According to DFT (r2SCAN), Be11Zn2S12 (C2/c, monoclinic) has a bulk modulus B_0 of 86 GPa.

At the DFT (r2SCAN) level, Nb6SiSb (Pm-3, cubic) shows a bulk modulus B_0 of 184 GPa.

According to DFT (r2SCAN), MnGd2N2 (I4/mmm, tetragonal) has a bulk modulus B_0 of 133 GPa.

According to r2SCAN+rVV10, Bi2SnCs5P (Pnma, orthorhombic) has a bulk modulus B_0 of 14 GPa.

According to DFT (r2SCAN), Zr2TiO6 (P21/c) has a bulk modulus B_0 of 185 GPa.

At the DFT (r2SCAN) level, CuCs3SiTe4 (Cm, monoclinic) shows a bulk modulus B_0 of 13 GPa.

At the r2SCAN+rVV10 level, KTlBi2Te4 (R-3m) shows a bulk modulus B_0 of 32 GPa.

At the r2SCAN+rVV10 level, Al4Zn3BeSb4Te4 (Pm, monoclinic) shows a bulk modulus B_0 of 55 GPa.

According to DFT (r2SCAN), Ni4Fe (I4/m, tetragonal) has a bulk modulus B_0 of 211 GPa.

According to DFT (r2SCAN), Mn3Al (Pm-3m) has a bulk modulus B_0 of 74 GPa.

According to r2SCAN+U, CaNpO4 (calcium neptunate) (Cmmm, orthorhombic) has a bulk modulus B_0 of 115 GPa.

At the r2SCAN+rVV10 level, KNaGa2Bi2Sb6 (Pmn21) shows a bulk modulus B_0 of 26 GPa.

According to DFT (r2SCAN), Hf6Fe16Ga7 (I4/mmm) has a bulk modulus B_0 of 138 GPa.

At the r2SCAN+rVV10 level, NiSr3O4 (Pnma, orthorhombic) shows a bulk modulus B_0 of 102 GPa.

At the DFT (r2SCAN) level, BaLa2MnTeS4 (I4/mcm) shows a bulk modulus B_0 of 52 GPa.

At the r2SCAN+U level, CuTlO2 (R-3m, rhombohedral) shows a bulk modulus B_0 of 111 GPa.

At the DFT (PBEsol) level, Ti4Lu3LaO14 (R32, rhombohedral) shows a bulk modulus B_0 of 145 GPa.

According to r2SCAN+rVV10, Pt2PdP6 (Pbca, orthorhombic) has a bulk modulus B_0 of 183 GPa.

At the r2SCAN+U+rVV10 level, KMnZrF7 (C2/m) shows a bulk modulus B_0 of 54 GPa.

According to DFT (LDA), GaIn2Mg5 (I4/mcm, tetragonal) has a bulk modulus B_0 of 47 GPa.

At the r2SCAN+U level, MoAlO3 (R3m, rhombohedral) shows a bulk modulus B_0 of 218 GPa.

At the DFT (r2SCAN) level, V2MnN3 (Cmcm, orthorhombic) shows a bulk modulus B_0 of 281 GPa.

At the DFT (r2SCAN) level, Sn2BaNa6O6 (R-3, rhombohedral) shows a bulk modulus B_0 of 45 GPa.

According to DFT (PBEsol), BaPt2Au (R-3m) has a bulk modulus B_0 of 79 GPa.

At the r2SCAN+U level, wolframite-type scandium tantalate (P2/c, monoclinic) (ISPIN = 1) shows a bulk modulus B_0 of 190 GPa.

At the DFT (r2SCAN) level, SnAu2Th (P63/mmc, hexagonal) shows a bulk modulus B_0 of 110 GPa.

According to DFT (r2SCAN), InMg2 (P-62m, hexagonal) has a bulk modulus B_0 of 46 GPa.

According to DFT (r2SCAN), CoFeAs2 (Pmn21, orthorhombic) has a bulk modulus B_0 of 125 GPa.

At the DFT (r2SCAN) level, Zr3Al3C (Fd-3m) shows a bulk modulus B_0 of 135 GPa.

According to DFT (r2SCAN), ZrTi3C4 (R-3m) has a bulk modulus B_0 of 250 GPa.

At the DFT (r2SCAN) level, Zn2Si2SbAs3 (C2, monoclinic) shows a bulk modulus B_0 of 71 GPa.

At the r2SCAN+rVV10 level, AuIr9Zr8Sc2Sb10 (Cm, monoclinic) shows a bulk modulus B_0 of 156 GPa.